Ca₂In₂S₅ (space group P3̄m1, No. 164), free-standing 2D crystal, 2-layer stack
functional: r²SCAN+D3(BJ)
calculated energy band gap: 1.2 eV

RbVOBr₄ (space group C2, No. 5), neutral O vacancy (Vac_O), 28-atom supercell, referenced to the pure elements
functional: rVV10
E_form: 2.7 eV

2H-tungsten ditelluride, Ru substituting for W (Ru_W), with 25% ruthenium
functional: rVV10
remark: doubtful: the moment doesn't fit the electron count, so bands are partly filled on this k-mesh
total spin moment per cell: 0.625 μ_B
largest local magnetic moment (spin contribution): 0.437 μ_B

Mg2ZnSb2 (space group P3m1)
functional: hybrid DFT (HSE06)
calculated largest eigenvalue gap in the neighborhood of the Fermi level: 0.260 eV
calculated HOMO-LUMO gap: 0.260 eV

LaY₅N₆ (space group C2/m, No. 12)
functional: DFT-PBEsol
ΔH_f: -1.7 eV/atom

Pt₃TeS₂Se₃ (space group Cm, No. 8), free-standing 2D crystal, 2-layer stack
functional: r²SCAN+D3(BJ)
remark: doubtful
electron affinity (EA): 4.3 eV

WMo₂O₆(001) (space group P4₂/mnm, No. 136), d_slab = 8.1 Å
functional: DFT (r2SCAN)
mean nearest-neighbour distance: 1.940 Å
geometric slab thickness excluding atomic radii: 6.858 Å
minimum interatomic distance: 1.874 Å

SnPt₃S₄Se₄ (space group P3m1, No. 156), neutral Sn antisite on the Pt site (Sn_Pt) (site 2 of 3), cell size N_atoms = 36
functional: sX-LDA
calculated largest eigenvalue gap in the neighborhood of the Fermi level: 0.292 eV
calculated HOMO-LUMO gap: 0.292 eV

VSn₂PtSe₈ (space group P2/m, No. 10)
functional: r²SCAN+D3(BJ)
unit cell dimension a: 5.686 Å
lattice constant b: 3.735 Å
lattice constant c: 13.15 Å

Sr2CdTeO6 (space group C2/m), (010) surface, 11.5 Å film
functional: DFT (LDA)
electron affinity (EA): 5.0 eV

AgZn2BO4 (space group I-42m)
functional: hybrid DFT (HSE06)
calculated lowest direct bandgap: 3.092 eV

MnCoGe (space group Pnma), (010) surface, 5.6 Å film
functional: hybrid DFT (HSE06)
remark: doubtful: it includes the strain energy of another functional's geometry
specific surface energy: 1.1 J m⁻²

HfTaW₂Si₂(110) (space group Fmm2, No. 42), d_slab = 4.4 Å
functional: DFT (r2SCAN)
vacuum work function: 4.0 eV

AgAl₃ (space group P4/nmm, No. 129)
functional: HLE17
near-Fermi-level density of states (DOS, window half-width ≈ 0.2 eV): 0.351 states/eV per atom

Mo₃SnS₅Se₃ (space group P3m1, No. 156)
functional: HSE12s
calculated largest eigenvalue gap in the neighborhood of the Fermi level: 0.280 eV
calculated HOMO-LUMO gap: 0.280 eV

ruthenium(110) (space group Fm3̄m, No. 225), d_slab = 8.0 Å
functional: DFT (r2SCAN)
mean nearest-neighbour distance: 2.548 Å
geometric slab thickness excluding atomic radii: 6.366 Å
minimum interatomic distance: 2.540 Å

Ni₂AgCuIn₂(112̄0) (space group P3m1, No. 156), d_slab = 4.3 Å
functional: DFT (r2SCAN)
vacuum work function: 4.2 eV

FeCoNi₃(110) (space group I4mm, No. 107), d_slab = 5.2 Å
functional: DFT (LDA)
remark: doubtful: it includes the strain energy of another functional's geometry
specific surface energy: 3.4 J m⁻²

Mn₃FeB₄ (space group Pm, No. 6)
functional: DFT (r2SCAN)
near-Fermi-level density of states (DOS, window half-width ≈ 0.4 eV): 0.347 states/eV per atom
spin polarization near E_F: -2.99 %
largest local magnetic moment (spin contribution): 2.351 μ_B

BeZn₄S₅ (space group R3m, No. 160)
functional: hybrid DFT (HSE06)
volume per atom: 19 Å3/atom

Ba4InO (space group I41/a)
functional: DFT-PBEsol
remark: without LO-TO splitting
ω_max(Γ): 254 cm^-1

FeIr₃ (space group Pm3̄m, No. 221)
functional: OFR2
near-Fermi-level density of states (DOS, window half-width ≈ 0.4 eV): 1.091 states/eV per atom
spin polarization near E_F: 27.83 %

LaNiO3 (space group R-3c), (11-20) surface, 5.4 Å film
functional: hybrid DFT (HSE06)
electron affinity (EA): 5.6 eV

PtCuAl₃ (space group P3m1, No. 156)
functional: DFT-PBEsol
ΔH_f: -0.6 eV/atom